DFT results

GaSe2 (space group P-1, #2) by r²SCAN+rVV10 -> elastic stiffness C44 16.0 GPa, elastic stiffness C55 11.5 GPa, elastic stiffness C66 8.8 GPa, elastic stiffness C14 1.8 GPa, elastic stiffness C15 0.3 GPa, elastic stiffness C16 0.7 GPa
Ca3SiAs4 (space group Pnma, #62) by r²SCAN -> electron band mass 1.50 m_0
MnCo5 (space group C2/m) by r²SCAN -> magnetic moment per atom 2.1 μB/atom
Ba2NiUO6 (space group Fm-3m, #225) by r²SCAN+U -> elastic stiffness C11 196 GPa, elastic stiffness C12 89.8 GPa, elastic stiffness C44 63.2 GPa
TiS (space group P63/mmc) by r²SCAN -> ε_2^inter(0.5 eV) 75, ε_2^inter(0.75 eV) 51, ε_2^inter(1 eV) 35, ε_2^inter(1.25 eV) 29, ε_2^inter(1.5 eV) 25, ε_2^inter(2 eV) 18
MgGaAlTe4 (space group I-4, #82) by r²SCAN+rVV10 -> 4s orbital population per Ga atom (occupied states) 1.1, VBM-referenced center of mass of the occupied Ga 4s partial DOS -6.70 eV, 4p orbital population per Ga atom (occupied states) 1.9, 3p orbital population per Al atom (occupied states) 1.8, 5s orbital population per Te atom (occupied states) 1.7, VBM-referenced center of mass of the occupied Te 5s partial DOS -10.59 eV
Ni2Ga (space group P6_3/mmc, #194) by r²SCAN -> bare Drude plasma energy 4.57 eV, smallest principal Drude plasma energy ħω_p 3.14 eV, lowest bulk plasmon energy 14.89 eV, Q_LSP (−ε′/ε″) at 633 nm 0.58, total solar absorptance of an opaque surface 38 %, visible light transmission (VLT) through a 10 nm film 39 %
Mg5Rh4Cu (space group P4/mmm, #123) by r²SCAN -> calculated bandgap energy 0.0 eV
Nb12P7 (space group P-6, #174) by r²SCAN -> Drude plasma energy ħΩ_p 1.44 eV, RMS Fermi velocity 1.95 ×10⁵ m/s, resistivity–mean free path product (ρλ) 49.6 ×10⁻¹⁶ Ω m², lowest Drude plasma frequency 1.25 eV, largest principal plasma frequency 1.77 eV, resistivity scaling figure of merit ρλ for the best axis 35.3 ×10⁻¹⁶ Ω m²
VMo5B4 (space group P4/m, #83) by r²SCAN -> shortest B–B bond length 1.90 Å, Mo–B nearest-neighbor distance 2.34 Å, V–B nearest-neighbor distance 2.39 Å
Y2IrAu (space group Fm-3m) by r²SCAN -> optical absorption per unit volume of a small spherical particle in water between 400 and 700 nm 22 μm²/μm³, optical absorption per unit volume of a small spherical particle in water between 700 and 1350 nm 8.7 μm²/μm³
LiEu4(CN2)3I3 (space group P63/mmc) by r²SCAN -> principal EFG component V_zz at the Li site 0.008 ×10²¹ V/m², (V_xx − V_yy)/V_zz at the Li site 0.00, Li NQCC (absolute value) 0.0080 MHz, highest Li NQR frequency 0.004 MHz, principal EFG component V_zz at the C site -3.99 ×10²¹ V/m², (V_xx − V_yy)/V_zz at the C site 0.02
Sr2Zn2Si3 (space group Cmcm, #63) by r²SCAN -> product of resistivity and electron mean free path along the least favourable axis 101 ×10⁻¹⁶ Ω m²
Hf4Ti3Nb (space group Pmm2, #25) by r²SCAN -> atomic volume 20 Å³/atom
Ca2Pt5Ga4 (space group Fmmm) by r²SCAN -> optical reflectivity R at 450 nm 51 %, optical reflectivity R at 550 nm 58 %, optical reflectivity R at 633 nm 61 %, optical reflectivity R at 650 nm 62 %
LaNi4Pt (space group Cmmm, #65) by r²SCAN -> on-site magnetic moment m_La -0.07 Bohr magnetons, on-site magnetic moment m_Pt 0.13 Bohr magnetons